r²SCAN run on La2Au3Zn4Sn [P-4m2] finished: mean Bader basin volume (La) = 23.0 Å³, mean Bader basin volume (Au) = 26.4 Å³, mean Bader basin volume (Zn) = 15.5 Å³, mean Bader basin volume (Sn) = 24.1 Å³
r²SCAN run on PbPa₂F₁₁ [Ibam, No. 72] finished: mean Bader basin volume (Pb) = 20.6 Å³, mean Bader basin volume (Pa) = 16.3 Å³, mean Bader basin volume (F) = 16.4 Å³